DFT (PBEsol) predicts that the point defect Vac_O⁰ in Li6CdZn5V5SbO24 [P1, No. 1] has a ΔM_tot per vacancy of 0.00 μ_B.